DFT results

Crystal; Space group; System; Theory; Remark; Result
ZrOHCl; Pmm2; -0.8% biaxial strain in the (001) plane; GGA-PBE; doubtful; "shortest O–X distance (X in the first shell) 0.991 Å; longest O–X distance (X = first-shell neighbor) 0.991 Å"
WMoO6; P4mm; +1.5% (001) biaxial strain; GGA-PBE; doubtful; shortest O–X distance (X in the first shell) 1.720 Å
HfNbTi2O8; Cm; -; GGA-PBEsol; -; "shortest O–X distance (X in the first shell) 1.797 Å; longest O–X distance (X = first-shell neighbor) 2.292 Å"
TaNbO5; P2/m; +2.4% (001) biaxial strain; r²SCAN; doubtful; shortest O–X distance (X in the first shell) 1.801 Å
Sc3AlO6; Cm; -; GGA-PBE; -; "shortest O–X distance (X in the first shell) 1.851 Å; longest O–X distance (X = first-shell neighbor) 2.386 Å"
GeSi2O6; C2; -; GGA-PBE; -; "shortest O–X distance (X in the first shell) 1.638 Å; longest O–X distance (X = first-shell neighbor) 1.769 Å"
SnGe2SiO8; C2/m; -; r²SCAN; -; "shortest O–X distance (X in the first shell) 1.772 Å; longest O–X distance (X = first-shell neighbor) 2.032 Å"
alpha-LiBO2; -; -; GGA-PBEsol; -; "shortest O–X distance (X in the first shell) 1.332 Å; longest O–X distance (X = first-shell neighbor) 1.412 Å"
TiO2(B); -; -; GGA-PBE; -; "shortest O–X distance (X in the first shell) 1.774 Å; longest O–X distance (X = first-shell neighbor) 2.161 Å"
HfZrTi2O8; Pm; -; GGA-PBE; -; "shortest O–X distance (X in the first shell) 1.936 Å; longest O–X distance (X = first-shell neighbor) 2.155 Å"
TaNbO4; P21/c; -; r²SCAN; -; "shortest O–X distance (X in the first shell) 2.000 Å; longest O–X distance (X = first-shell neighbor) 2.101 Å"
Sn5Ge3O8; Cm; -; rev-vdW-DF2; -; "shortest O–X distance (X in the first shell) 1.935 Å; longest O–X distance (X = first-shell neighbor) 2.422 Å"